Computed values

Q: What does BEEF-vdW give for Zr substituting for Hf (11-fold site) in Hf6CoP2 (P31m) (1 in 36)?
A: The N(E) within ~0.4 eV of E_F is 0.723 states/eV per atom.

Q: What does mBEEF give for a Ru substitutional on Al in B2 rhodium aluminide (6.25% Ru doping)?
A: The N(E) within ~0.4 eV of E_F is 0.408 states/eV per atom and the spin polarization near E_F is -1.57 %.